At the HSE06 hybrid DFT level, Ge1 Li2 Se3 (space group Imm2, no. 44) (under biaxial strain of +1% in the (001) plane) shows an a-axis lattice constant of 3.947 angstrom, a lattice parameter b of 12.24 angstrom, a lattice parameter c of 5.912 angstrom, a ρ_calc of 3.761 g/cm3, an average nearest-neighbour interatomic distance of 2.399 angstrom and a minimum distance from Se to its nearest neighbors of 2.305 angstrom.
At the HSE06 hybrid DFT level, MgLaNO (space group Pmc21) shows an a-axis lattice constant of 3.965 angstrom, a lattice parameter b of 6.080 angstrom, a lattice parameter c of 5.423 angstrom, a ρ_calc of 4.908 g/cm3 and an average nearest-neighbour interatomic distance of 2.123 angstrom.
At the r2SCAN meta-GGA level, ordered W₀.₅Mo₀.₅Rh (space group Pmmm, no. 47) shows an a-axis lattice constant of 2.733 angstrom, a lattice parameter b of 3.899 angstrom, a lattice parameter c of 5.465 angstrom, a ρ_calc of 13.85 g/cm3 and an average nearest-neighbour interatomic distance of 2.732 angstrom.
According to r2SCAN+D3(BJ), ordered As₂Se₁.₅Te₁.₅ (space group Cm, no. 8) (under biaxial strain of -2% in the (100) plane) has an a-axis lattice constant of 20.00 angstrom, a lattice parameter b of 3.826 angstrom, a lattice parameter c of 6.637 angstrom, a ρ_calc of 6.053 g/cm3, an average nearest-neighbour interatomic distance of 2.682 angstrom and a minimum distance from Se to its nearest neighbors of 2.515 angstrom.
At the HSE06 hybrid DFT level, Al1 H5 K2 (space group P4/mmm, no. 123) shows an a-axis lattice constant of 5.854 angstrom, a lattice parameter c of 3.629 angstrom, a ρ_calc of 1.472 g/cm3 and an average nearest-neighbour interatomic distance of 2.004 angstrom.
According to r2SCAN meta-GGA, As2 B3 Sb1 (space group I4̄m2, no. 119) (at 2.5 GPa) has an a-axis lattice constant of 3.472 angstrom, a lattice parameter c of 14.79 angstrom, a ρ_calc of 5.665 g/cm3, an average nearest-neighbour interatomic distance of 2.107 angstrom, a minimum distance from B to its nearest neighbors of 2.084 angstrom and a first-shell B bond distance (max.) of 2.213 angstrom.
At the r2SCAN meta-GGA level, Ba1 In1 Sr1 (space group F4̄3m, no. 216) shows an a-axis lattice constant of 8.286 angstrom, a ρ_calc of 3.967 g/cm3 and an average nearest-neighbour interatomic distance of 3.588 angstrom.
Experimentally, SiS2 (orthorhombic, Ibam) at ambient pressure has a density of 2.02 g/cm³. According to r2SCAN+D3(BJ), CdI2-type silicon(IV) sulfide (space group P3̄m1, no. 164) (at 1.5 GPa) has an a-axis lattice constant of 3.258 angstrom, a lattice parameter c of 5.663 angstrom, a ρ_calc of 2.941 g/cm3, an average nearest-neighbour interatomic distance of 2.292 angstrom, a minimum distance from Si to its nearest neighbors of 2.292 angstrom and a first-shell Si bond distance (max.) of 2.292 angstrom.
According to r2SCAN meta-GGA, NaCaLaF6 (space group P3) has an a-axis lattice constant of 6.056 angstrom, a lattice parameter c of 3.758 angstrom, a ρ_calc of 4.396 g/cm3, an average nearest-neighbour interatomic distance of 2.336 angstrom, a minimum distance from Na to its nearest neighbors of 2.310 angstrom and a first-shell Na bond distance (max.) of 2.343 angstrom.
According to r2SCAN meta-GGA, I2 O2 Sr2 Zn1 (space group C2/m, no. 12) has an a-axis lattice constant of 11.76 angstrom, a lattice parameter b of 4.191 angstrom, a lattice parameter c of 8.454 angstrom, a ρ_calc of 4.974 g/cm3, an average nearest-neighbour interatomic distance of 2.433 angstrom and a ∠(a, c) of the conventional cell of 122.5 deg.
At the r2SCAN meta-GGA level, Nb1 Si6 Ta1 W1 (space group P2, no. 3) shows an a-axis lattice constant of 4.714 angstrom, a lattice parameter b of 6.524 angstrom, a lattice parameter c of 4.748 angstrom, a ρ_calc of 8.203 g/cm3, an average nearest-neighbour interatomic distance of 2.547 angstrom and a ∠(a, c) of the conventional cell of 119.8 deg.
According to r2SCAN meta-GGA, As2 Ga2 In3 P3 (space group Imm2, no. 44) has an a-axis lattice constant of 4.098 angstrom, a lattice parameter b of 4.098 angstrom, a lattice parameter c of 29.17 angstrom, a ρ_calc of 4.926 g/cm3 and an average nearest-neighbour interatomic distance of 2.483 angstrom.
At the r2SCAN meta-GGA level, Au1 Cu1 Sn1 (space group I4/mmm, no. 139) (+1.5% strain applied along the [110] axis) shows an a-axis lattice constant of 4.144 angstrom, a lattice parameter c of 12.71 angstrom, a ρ_calc of 11.54 g/cm3, an average nearest-neighbour interatomic distance of 2.684 angstrom, a minimum distance from Au to its nearest neighbors of 2.654 angstrom and a first-shell Au bond distance (max.) of 2.972 angstrom.
At the r2SCAN meta-GGA level, C1 Ge1 Si1 (space group P3m1, no. 156) (-1% strain applied along the [0001] axis) shows an a-axis lattice constant of 3.356 angstrom, a lattice parameter c of 8.586 angstrom, a ρ_calc of 4.471 g/cm3, an average nearest-neighbour interatomic distance of 1.962 angstrom, a minimum distance from Ge to its nearest neighbors of 1.968 angstrom and a first-shell Ge bond distance (max.) of 2.043 angstrom.
According to DFT (PBEsol), Te1 Ti5 (space group Cmmm, no. 65) has an a-axis lattice constant of 4.030 angstrom, a lattice parameter b of 13.01 angstrom, a lattice parameter c of 3.913 angstrom, a ρ_calc of 5.942 g/cm3, an average nearest-neighbour interatomic distance of 2.809 angstrom and a minimum distance from Ti to its nearest neighbors of 2.809 angstrom.
Experimentally, Y2GeO5 (phase not stated) has a density of 4.83 g/cm³. According to r2SCAN meta-GGA, Y2GeO5 (space group Cmc21) has an a-axis lattice constant of 14.86 angstrom, a lattice parameter b of 5.471 angstrom, a lattice parameter c of 5.267 angstrom, a ρ_calc of 5.127 g/cm3, an average nearest-neighbour interatomic distance of 1.964 angstrom and a minimum distance from Y to its nearest neighbors of 2.183 angstrom.
At the r2SCAN meta-GGA level, Ba2N2F (space group C2/c) (+2% biaxial strain in the (001) plane) shows an a-axis lattice constant of 14.19 angstrom, a lattice parameter b of 4.264 angstrom, a lattice parameter c of 6.964 angstrom, a ρ_calc of 5.244 g/cm3, an average nearest-neighbour interatomic distance of 2.096 angstrom and a minimum distance from N to its nearest neighbors of 1.285 angstrom.
As measured, Si3N4 (P63/m) has a = 7.59, c = 2.92 Å (β, powder, X-ray and electron diffraction) and a density of 3.2 g/cm³ (β, whisker). At the r2SCAN meta-GGA level, β-trisilicon tetranitride shows an a-axis lattice constant of 7.604 angstrom, a lattice parameter c of 2.905 angstrom, a ρ_calc of 3.202 g/cm3 and an average nearest-neighbour interatomic distance of 1.731 angstrom.
When unstrained Cu2ZnGeTe4 (stannite, I-42m) is measured, the density is 6.067 g/cm³ (300 K, X-ray). At the r2SCAN meta-GGA level, kesterite Cu₂ZnGeTe₄ (under biaxial strain of -1.5% in the (001) plane) shows an a-axis lattice constant of 5.932 angstrom, a lattice parameter c of 12.19 angstrom, a ρ_calc of 6.005 g/cm3, an average nearest-neighbour interatomic distance of 2.569 angstrom, a minimum distance from Te to its nearest neighbors of 2.545 angstrom and a first-shell Te bond distance (max.) of 2.636 angstrom.
When unstrained NbCo2 (C15, Fd-3m) is measured, a = 6.76 Å. According to r2SCAN meta-GGA, C15 NbCo2 (space group Fd-3m) (+3% uniaxial strain along [111]) has an a-axis lattice constant of 6.709 angstrom, a ρ_calc of 9.283 g/cm3, an average nearest-neighbour interatomic distance of 2.489 angstrom, a minimum distance from Nb to its nearest neighbors of 2.753 angstrom, a first-shell Nb bond distance (max.) of 2.933 angstrom and an average transverse strain of -0.753 %.
Experimentally, unstrained KAuO2 (Pmmm) has a density of 7.06 g/cm³ (X-ray powder diffraction). At the r2SCAN meta-GGA level, potassium aurate(III) (space group Cmcm, no. 63) (under biaxial strain of +1.5% in the (001) plane) shows an a-axis lattice constant of 4.295 angstrom, a lattice parameter b of 12.17 angstrom, a lattice parameter c of 5.986 angstrom, a ρ_calc of 5.690 g/cm3, an average nearest-neighbour interatomic distance of 2.183 angstrom and a minimum distance from O to its nearest neighbors of 2.007 angstrom.
According to r2SCAN meta-GGA, Al1 B4 N5 (space group R3m, no. 160) (under biaxial strain of +1% in the (0001) plane) has an a-axis lattice constant of 2.699 angstrom, a lattice parameter c of 32.79 angstrom, a ρ_calc of 3.379 g/cm3, an average nearest-neighbour interatomic distance of 1.570 angstrom, a minimum distance from Al to its nearest neighbors of 1.747 angstrom and a first-shell Al bond distance (max.) of 1.881 angstrom.
Measurements on Zr2Si (I4/mcm) find a = 6.612, c = 5.294 Å (CuAl2 type (C16), X-ray diffraction) and a density of 6 g/cm³ (C16). According to r2SCAN meta-GGA, dizirconium silicide (space group I4/mcm, no. 140) has an a-axis lattice constant of 6.632 angstrom, a lattice parameter c of 5.293 angstrom, a ρ_calc of 6.007 g/cm3 and an average nearest-neighbour interatomic distance of 2.768 angstrom.
According to r2SCAN meta-GGA, Ga3 N1 P1 Sb1 (space group P3m1, no. 156) has an a-axis lattice constant of 3.786 angstrom, a lattice parameter c of 9.554 angstrom, a ρ_calc of 5.264 g/cm3, an average nearest-neighbour interatomic distance of 2.214 angstrom, a minimum distance from Sb to its nearest neighbors of 2.533 angstrom and a first-shell Sb bond distance (max.) of 2.698 angstrom.
At the r2SCAN meta-GGA level, Ag1 Sn2 Te3 (space group Immm, no. 71) shows an a-axis lattice constant of 4.368 angstrom, a lattice parameter b of 6.156 angstrom, a lattice parameter c of 13.03 angstrom, a ρ_calc of 6.904 g/cm3, an average nearest-neighbour interatomic distance of 3.054 angstrom and a minimum distance from Ag to its nearest neighbors of 3.028 angstrom.
According to r2SCAN meta-GGA, Co3 Cu1 Nb1 Ta1 (space group R3m, no. 160) (under biaxial strain of -1.5% in the (0001) plane) has an a-axis lattice constant of 4.717 angstrom, a lattice parameter c of 11.57 angstrom, a ρ_calc of 11.48 g/cm3, an average nearest-neighbour interatomic distance of 2.490 angstrom, a minimum distance from Nb to its nearest neighbors of 2.763 angstrom and a first-shell Nb bond distance (max.) of 2.891 angstrom.
According to r2SCAN meta-GGA, Au1 Cl3 Cs1 K3 (space group Pm3̄m, no. 221) (under biaxial strain of +1.5% in the (111) plane) has an a-axis lattice constant of 6.656 angstrom, a ρ_calc of 3.120 g/cm3, an average nearest-neighbour interatomic distance of 3.328 angstrom, a minimum distance from Cl to its nearest neighbors of 3.328 angstrom, a first-shell Cl bond distance (max.) of 3.328 angstrom and a strain component in the direction normal to (111) of -1.811 %.
According to r2SCAN meta-GGA, Hf2NbSb (space group P4/mmm) has an a-axis lattice constant of 3.636 angstrom, a lattice parameter c of 6.239 angstrom, a ρ_calc of 11.51 g/cm3 and an average nearest-neighbour interatomic distance of 2.999 angstrom.